Simulation summary

Crystal	Symmetry	Method	Remark	Result
LaYV₂O₆	Pmn2₁	DFT-PBE	doubtful: it includes the strain energy of another functional's geometry	E_form -2.90 eV per atom
Ge₄SSe₂Te	Pmmm	DFT-PBEsol	-	lowest optical-branch frequency at the BZ center (negative for an imaginary mode) -118.9 cm^-1